| compound | space group | system | functional | remark | surface energy [J/m2] |
|---|---|---|---|---|---|
| monoclinic TaAsP | C2/m | (100) face, t_film = 15.9 Å | PBEsol | - | 1.83 |
| monoclinic ScInN2 | C2/m | (010) face, t_film = 8.1 Å | SevenNet-l3i5 (machine-learned potential) | - | 1.75 |
| half-Heusler YNiBi | - | (110) face, t_film = 13.5 Å | r2SCAN | - | 1.21 |
| trigonal CaMg2Sb2 | P-3m1 | (10-11) face, t_film = 14.2 Å | SevenNet-0 (machine-learned potential) | - | 0.54 |
| rhombohedral Al2PAs | R3m | (11-20) face, t_film = 11.8 Å | PBE | doubtful: it includes the strain energy of another functional's geometry | 0.78 |
| orthorhombic TiRuO4 | Cmmm | (100) face, t_film = 9.7 Å | PET-OMat-S (machine-learned potential) | - | 1.01 |
| wurtzite mercury sulfide | - | (10-10) face, t_film = 10.8 Å | PBEsol | - | 0.21 |
| trigonal CoCuGa3 | P3m1 | (11-20) face, t_film = 8.2 Å | PBE | - | 1.11 |